Calculated properties

Calculations on a Nbᵢ (q = 0) center in hexagonal tantalum niobium molybdenum sulfide TaNb₂MoS₈ (space group No. 187) (48-atom supercell, referenced to the pure elements) with r²SCAN+D3(BJ) (remark: doubtful) yield a ΔE_f of -2.44 eV.